First-principles data

amorphous InGaZnO₄ cooled from the melt at 270 K/ps, In atom (bonded to 5 O at 2.03 to 2.24 Å), quenched, defect-free, sample ID 8; r2SCAN with semicore states (remark: such values missed their lab check, which had only other elements; a learned potential made the glass); C_Q(¹¹⁵In) -327 MHz
amorphous In2O3, In atom (neighbours O at 2.06, 2.11, 2.15, 2.21, 2.21 and 2.57 Å; nearest metal In at 3.20 Å; 2.77 Å from the defect) at interstitial H (charge +1; as a hydroxyl; nearest metals In at 2.6 Å, In at 2.6 Å, In at 2.8 Å, In at 2.8 Å and In at 3.5 Å); LAK on r2SCAN geometries (remark: such values missed their lab check, which had only other elements; a learned potential made the glass; the sign means little, as η is near 1); C_Q(¹¹⁵In) 190 MHz; asymmetry parameter of the nuclear quadrupole interaction 0.97
amorphous 1:2:1 indium-gallium-zinc oxide, In atom (bonded to 6 O; 3.93 Å from the defect) at interstitial H (charge -1; as a hydroxyl; nearest metals Zn at 2.4 Å, Ga at 2.5 Å, Zn at 2.6 Å, Ga at 2.7 Å and Zn at 2.7 Å); LAK on r2SCAN geometries (remark: such values missed their lab check, which had only other elements; a learned potential made the glass; it may ionize in a larger cell; metals trap two of the electrons, and in HSE06 such forms are almost never as stable as charge +1; the sign means little, as η is near 1); C_Q(¹¹⁵In) 111 MHz
amorphous 4:2:3 indium-gallium-zinc oxide, In atom (bonded to 5 O; 3.83 Å from the defect) at interstitial H (charge -1; as H on metal; nearest metals Zn at 1.6 Å, In at 1.9 Å, In at 2.4 Å, In at 3.1 Å and In at 3.2 Å); r2SCAN meta-GGA (remark: such values missed their lab check, which had only other elements; a learned potential made the glass; usually not the lowest form at this charge; includes a lasting rearrangement of the glass); C_Q(¹¹⁵In) 123 MHz; asymmetry parameter of the nuclear quadrupole interaction 0.89
amorphous 4:1:1 indium-gallium-zinc oxide, In atom (bonded to 6 O; 2.93 Å from the defect) at interstitial H (charge +1; as a hydroxyl; nearest metals Zn at 2.3 Å, In at 2.6 Å, Ga at 2.7 Å, In at 2.7 Å and In at 2.9 Å); LAK on r2SCAN geometries (remark: such values missed their lab check, which had only other elements; a learned potential made the glass; includes a lasting rearrangement of the glass); C_Q(¹¹⁵In) -231 MHz
amorphous 2:1:1 indium-gallium-zinc oxide, In atom (neighbours O at 2.04, 2.11, 2.13, 2.16, 2.17 and 2.54 Å; nearest metal Zn at 3.16 Å; 3.64 Å from the defect) at an O vacancy (charge +2; the missing O was bonded to 1 In and 2 Ga; nearest metals Ga at 2.3 Å, In at 2.5 Å, Ga at 2.6 Å, In at 3.1 Å and In at 3.6 Å); LAK on r2SCAN geometries (remark: such values missed their lab check, which had only other elements; a learned potential made the glass); C_Q(¹¹⁵In) 249 MHz; asymmetry parameter of the nuclear quadrupole interaction 0.64